{"compound": "(001) SnF₄", "system": "reaction Sn(acac)3* + F* → Sn vacancy + SnF(acac)3(g) at a top Sn atom (originally bonded to 6 F), 1.65 nm² surface cell", "method": "ωB97M-V//r2SCAN+rVV10", "remark": "not checked against measurements; a state may be metastable; crowded by its periodic images", "desorption energy of the volatile etch product [eV]": 4.03}
{"compound": "lone Ir ad-atom on Cu(100)", "method": "r2SCAN+rVV10", "adatom–surface-atom exchange energy [eV]": -1.143}
{"compound": "methylated amorphous SiO₂ with 2.8 Si-CH₃/nm² and 1.4 OH/nm² (model of SiOCH)", "system": "reaction O-H* + SiMe2(tBu)(NMe2) → O-SiMe2(tBu)* + HNMe2 (SiMe2(tBu)(NMe2) = (tert-butyl)(dimethylamino)dimethylsilane), 1.45 nm² supercell", "method": "HSE06-D3(BJ)//r2SCAN+rVV10", "remark": "not checked against measurements; one patch of a glass that a learned potential made; the slab may have a lower form", "energy change of reaction from isolated reactants to adsorbed products [eV]": -1.58, "overall reaction energy, separated reactants to separated products [eV]": -1.13, "energy required to desorb the gaseous product [eV]": 0.45}
{"compound": "perovskite SrTiO₃:La,Al (1 La_Sr + 1 Al_Ti per 4 f.u.)", "system": "lowest-energy configuration found, (001) film coherently strained to SrVO₃, space group P2", "method": "r2SCAN+rVV10", "remark": "not checked against measurements; for one orientation of the dopants", "mean Sr–X distance (X = bonded atom) [angstrom]": 2.695, "minimum bond length around Sr [angstrom]": 2.580, "Sr effective coordination number": 11.1, "maximum atomic displacement of Sr relative to its ideal position [angstrom]": 0.09, "mean La–X distance (X = bonded atom) [angstrom]": 2.653, "minimum bond length around La [angstrom]": 2.538}
{"compound": "Ta(NtBu)(NEt2)3 adsorbed on 4H-SiC(0001), with one OH on each top Si atom", "system": "0.56 intact molecules per nm²", "method": "rev-vdW-DF2//r2SCAN+rVV10", "remark": "not checked against measurements; an idealized termination", "E_ad (negative values indicate attraction to the surface) [eV]": -0.82}
{"compound": "diamond cubic Si", "system": "Liᵢ–V_Si center, charge +1, spin 1, about Cs symmetry, nucleus: Si with 4 Si at 2.36 to 2.37 Å, 3.68 Å from the atom with the most spin, mean of 2 alike", "method": "DD-PBE0 on HSE06 geometries", "Voronoi atomic spin population ρ [electrons]": 0.035}
{"compound": "wurtzite CoO(0001) with 5.7 bridging OH per nm² (a model of cobalt's native oxide)", "system": "reaction O-H* + HfCl4 → O-HfCl3* + HCl at a full inhibitor layer of acetylacetone (enol) (bound by Hacac + OH* → C5H7O2* + H2O; 2.8 per nm²), 1.40 nm² cell", "method": "HSE06-D3(BJ)//r2SCAN+rVV10", "remark": "not checked against measurements; from a constrained structure, not a true saddle; the products lie above the transition state", "TS energy relative to separated reactants [eV]": -1.60, "TS energy on the inhibited surface relative to that on the uninhibited surface, each at its best site [eV]": 1.11}
{"compound": "hydrogen-terminated Ge(001)-2×1 surface", "system": "reaction Si3H8(g) + H* → SiH3* + Si2H6(g) (exchange with a surface group; the molecule's Si atom gives one of its own H atoms to the leaving group, and takes the surface's) at a surface Ge atom, 2.56 nm² surface cell", "method": "r2SCAN+rVV10", "TS distance between the Si and Ge atoms that become bonded [angstrom]": 3.42, "TS bond distance Si-H, shorter of the two bonds formed in the reaction [angstrom]": 1.61, "TS bond distance Si-H, longer of the two bonds formed in the reaction [angstrom]": 2.18, "R(Si-Si) in the transition-state geometry, bond broken [angstrom]": 2.85, "TS bond length of the Si–H bond that is cleaved [angstrom]": 1.68, "TS bond length of the Ge–H bond that is cleaved [angstrom]": 1.58}